Calculated properties

compound, system, functional, remark, reaction enthalpy at 298 K [eV]
the reaction MoF6(g) + 3 SiH4(g) → Mo(s) + 3 SiF2(g) + 6 H2(g), -, CCSD(T) with measured sublimation enthalpies, -, -4.32
reaction MoO2Br2(g) + 5 Si2Cl6(g) + 2 H2(g) → MoSi2(s) + 1/2 SiBr4(g) + 15/2 SiCl4(g) + 2 H2O(g), -, ωB97M-V with measured sublimation enthalpies and rev-vdW-DF2's formation energy of the solid, this method missed its lab check, -4.97
reaction Ni(acac)2(g) + CH3CH2OH(g) → Ni(s) + 2 Hacac(g) + CH2CHOH(g), "Hacac: acetylacetone (enol), acac: acetylacetonate", CCSD(T) with measured sublimation enthalpies, -, 1.04
the reaction Rh(C2H4)2Cp(g) + 5/2 N2H4(g) → Rh(s) + 2 C2H4(g) + 5 HCN(g) + 5 H2(g), -, ωB97M(2) with measured sublimation enthalpies, the same calculation in ωB97M-V missed its lab check, 3.60
reaction CoH(PF3)4(g) + 1/2 H2O2(g) → Co(s) + 4 PF3(g) + H2O(g), -, ωB97M(2) with measured sublimation enthalpies, the same calculation in ωB97M-V missed its lab check, 2.26
reaction Ru(dmbd)(CO)3(g) + Al(C2H5)3(g) → RuAl(s) + dmbd(g) + 3 C2H4(g) + 3 CO(g) + 3/2 H2(g), "dmbd: 2,3-dimethylbutadiene", CCSD(T) with measured sublimation enthalpies and rev-vdW-DF2's formation energy of the solid, -, 2.89
reaction 2 Ni(acac)2(g) + 7 Al(C2H5)3(g) → Ni2Al3(s) + 4 Al(C2H5)2(acac)(g) + 13 C2H4(g) + 13/2 H2(g), acac: acetylacetonate, CCSD(T) with measured sublimation enthalpies and rev-vdW-DF2's formation energy of the solid, -, -2.32
the reaction 5 Ni(dmap)2(g) + 13 Al(C2H5)3(g) → Ni5Al3(s) + 10 Al(C2H5)2(dmap)(g) + 19/2 C2H4(g) + 19/2 C2H6(g), dmap: 1-dimethylamino-2-propoxide, ωB97M(2) with measured sublimation enthalpies and rev-vdW-DF2's formation energy of the solid, the same calculation in ωB97M-V missed its lab check, -20.75
reaction ScCp3(g) + 3/2 [AlCl3]2(g) + 6 H2(g) → Al3Sc(s) + 3 CpH(g) + 9 HCl(g), -, ωB97M(2) with measured sublimation enthalpies and rev-vdW-DF2's formation energy of the solid, the same calculation in ωB97M-V missed its lab check, 12.94
reaction Pt(CH3)2(CO)2(g) + 1/3 H2(g) → Pt(s) + 1/3 C2H4(g) + 2 CO(g) + 4/3 CH4(g), -, ωB97M(2) with measured sublimation enthalpies, the same calculation in ωB97M-V missed its lab check, -0.59
reaction Sc(Me-amd)Cp2(g) + 1/2 Si2H6(g) → ScSi(s) + 5/2 CpH(g) + 3/2 HCN(g) + 11/4 H2(g) + 1/4 N2(g), "Me-amd: N,N'-dimethylacetamidinate", CCSD(T) with measured sublimation enthalpies and rev-vdW-DF2's formation energy of the solid, -, 5.07
tungsten film growth reaction W(CH3)6(g) + 12 N2O(g) → W(s) + 6 CO2(g) + 9 H2(g) + 12 N2(g), -, ωB97M-V with measured sublimation enthalpies, this method missed its lab check, -37.62